Formula & Space group & System & Theory & Calculated energy gap [eV] \\
\hline
orthorhombic ordered Sn$_{0.5}$Ge$_{0.5}$Te$_2$ & Cmc2$_1$, No. 36 & -0.75% biaxial strain in the (010) plane & rev-vdW-DF2 & 0.00 \\